According to vdW-DF-cx, SrPtAl (space group P213) has an electronic DOS in a window of about ±0.4 eV centered on the Fermi energy of 0.504 states/eV per atom.
At the OFR2 level, the Ti-Ta-Co-Al compound Ti3TaCo4Al4 (space group No. 25) (+0.5% biaxial strain in the (001) plane) shows an electronic DOS in a window of about ±0.4 eV centered on the Fermi energy of 0.998 states/eV per atom.
According to r2SCAN+D3(BJ)-ATM+SOC, the W-Ru-Ir-Pt compound W2Ru4IrPt (space group No. 5) (Amm2 order) has an electronic DOS in a window of about ±0.4 eV centered on the Fermi energy of 0.519 states/eV per atom.
At the DFT-LDA level, the Mo-Sn compound MoSn2 (space group No. 70) shows an electronic DOS in a window of about ±0.4 eV centered on the Fermi energy of 0.530 states/eV per atom.
At the HSE06 hybrid DFT level, Re3Fe7Ni2Pd2 (space group P4mm) shows an electronic DOS in a window of about ±0.4 eV centered on the Fermi energy of 0.441 states/eV per atom, a spin polarisation near the Fermi level of -40.53 % and a highest spin magnetic moment among all atomic sites of 3.325 μ_B.
At the r2SCAN meta-GGA level, TaPt6Pb (space group Cmmm) (P4/mmm order) shows an electronic DOS in a window of about ±0.4 eV centered on the Fermi energy of 0.510 states/eV per atom.
According to rev-vdW-DF2, Se3Sn4Ta4Te (space group No. 107) (+1% biaxial strain in the (001) plane) has an electronic DOS in a window of about ±0.4 eV centered on the Fermi energy of 0.407 states/eV per atom.
At the GGA-PBEsol level, NpSi2 (space group C2/c) (+3.6% uniaxial strain along [010]) shows an electronic DOS in a window of about ±0.4 eV centered on the Fermi energy of 1.892 states/eV per atom, a highest spin magnetic moment among all atomic sites of 3.369 μ_B and an axial stress under uniaxial loading (tensile positive) of 6.876 GPa.
According to r2SCAN meta-GGA, the Hf-Mn-Ag compound HfMn2Ag3 (space group No. 123) has an electronic DOS in a window of about ±0.4 eV centered on the Fermi energy of 0.653 states/eV per atom, a Γ-point frequency of the computational cell's topmost phonon branch of 193.3 cm-1 and a highest spin magnetic moment among all atomic sites of 4.397 μ_B.
According to rev-vdW-DF2, V3Se4Te2 (space group P3m1) (spins ferromagnetic) has an electronic DOS in a window of about ±0.4 eV centered on the Fermi energy of 0.600 states/eV per atom, a spin polarisation near the Fermi level of -21.81 % and a highest spin magnetic moment among all atomic sites of 0.897 μ_B.
At the LAK level, Pt4S6Se4Ta (space group No. 156) shows an electronic DOS in a window of about ±0.4 eV centered on the Fermi energy of 0.179 states/eV per atom.
According to r2SCAN meta-GGA, Bi2In6PSb3 (space group No. 8) has an electronic DOS in a window of about ±0.4 eV centered on the Fermi energy of 0.072 states/eV per atom.
At the GGA-PBEsol level, vanadium cobalt germanide (VCoGe) (space group No. 62) (-2.4% biaxial strain in the (001) plane, other dimensions held) (remark: doubtful: the average over energy may be far from the value at the Fermi level itself, and can even change the other way) shows an electronic DOS in a window of about ±0.4 eV centered on the Fermi energy of 0.856 states/eV per atom.
According to MS1, the Mg-Cd-Hf-Pd compound Mg3CdHf4Pd6 (space group No. 6) (remark: doubtful: the average over energy may be far from the value at the Fermi level itself, and can even change the other way) has an electronic DOS in a window of about ±0.4 eV centered on the Fermi energy of 0.608 states/eV per atom.
According to HLE17, Bi4Ga7P2Sb (space group No. 160) has an electronic DOS in a window of about ±0.4 eV centered on the Fermi energy of 0.094 states/eV per atom.
At the GAM level, the Zr-Ta-Nb compound Zr3TaNb8 (space group No. 160) (+1% biaxial strain in the (10-10) plane) shows an electronic DOS in a window of about ±0.4 eV centered on the Fermi energy of 1.689 states/eV per atom.
According to N12, Li5Ir6Al (space group Immm) has an electronic DOS in a window of about ±0.4 eV centered on the Fermi energy of 0.885 states/eV per atom.
According to HSE06 hybrid DFT, the Zr-Fe-Zn compound Zr6FeZn5 (space group No. 71) has an electronic DOS in a window of about ±0.4 eV centered on the Fermi energy of 0.496 states/eV per atom, a spin polarisation near the Fermi level of 40.22 % and a highest spin magnetic moment among all atomic sites of 2.426 μ_B.
According to r2SCAN meta-GGA, As4B5In2P3 (space group No. 160) (at 3 GPa) has an electronic DOS in a window of about ±0.4 eV centered on the Fermi energy of 0.189 states/eV per atom.
At the SCAN level, Ru6Al5Ge (space group Cmmm) shows an electronic DOS in a window of about ±0.4 eV centered on the Fermi energy of 0.630 states/eV per atom.
At the optB88-vdW level, As4Nb3Se4Ta (space group No. 5) (at 10 GPa) shows an electronic DOS in a window of about ±0.4 eV centered on the Fermi energy of 0.609 states/eV per atom.
According to TASK, As2BiSc3 (space group No. 194) has an electronic DOS in a window of about ±0.4 eV centered on the Fermi energy of 0.242 states/eV per atom.
At the HSE06 hybrid DFT level, W3GaC2 (space group P63/mmc) (at 16 GPa) shows an electronic DOS in a window of about ±0.4 eV centered on the Fermi energy of 0.460 states/eV per atom.
According to r2SCAN meta-GGA, Co6TiSi4 (space group P-6m2) (at 2 GPa) has an electronic DOS in a window of about ±0.4 eV centered on the Fermi energy of 0.679 states/eV per atom.
According to HSE06 hybrid DFT, Cu2ZnGeS4 (space group Ama2) (+1.5% biaxial strain in the (100) plane, other dimensions held) has an electronic DOS in a window of about ±0.4 eV centered on the Fermi energy of 0.115 states/eV per atom.
At the GGA-PBEsol level, Cd6SSe6Sn (space group No. 160) shows an electronic DOS in a window of about ±0.4 eV centered on the Fermi energy of 0.122 states/eV per atom, an arithmetic mean of the Voigt and Reuss shear moduli of 30.87 GPa, an E_VRH of 80.79 GPa, a C11 of 109.5 GPa, a C12 of 49.20 GPa and a C13 of 52.34 GPa.
According to r2SCAN meta-GGA, manganese cobalt silicide (Mn2Co3Si) (space group No. 65) has an electronic DOS in a window of about ±0.4 eV centered on the Fermi energy of 0.595 states/eV per atom, a spin polarisation near the Fermi level of 22.03 % and a highest spin magnetic moment among all atomic sites of 3.392 μ_B.
According to r2SCAN meta-GGA, chromium nickel arsenide (CrNi3As2) (space group No. 72) has an electronic DOS in a window of about ±0.4 eV centered on the Fermi energy of 0.710 states/eV per atom, a spin polarisation near the Fermi level of -13.17 % and a highest spin magnetic moment among all atomic sites of 2.405 μ_B.
At the r2SCAN meta-GGA level, the Sc-Hf-Zr-Co compound Sc2HfZr2Co2 (space group No. 1) (+1% uniaxial strain along [100]) (remark: doubtful: the average over energy may be far from the value at the Fermi level itself, and can even change the other way) shows an electronic DOS in a window of about ±0.4 eV centered on the Fermi energy of 1.073 states/eV per atom.
According to r2SCAN meta-GGA, hexagonal close-packed lutecium has an electronic DOS in a window of about ±0.4 eV centered on the Fermi energy of 1.466 states/eV per atom.
At the WC level, Os2PO5 (space group I41/amd) shows an electronic DOS in a window of about ±0.4 eV centered on the Fermi energy of 0.120 states/eV per atom.
At the r2SCAN meta-GGA level, Cu2SnTe3 (space group Cmc21) shows an electronic DOS in a window of about ±0.4 eV centered on the Fermi energy of 0.242 states/eV per atom.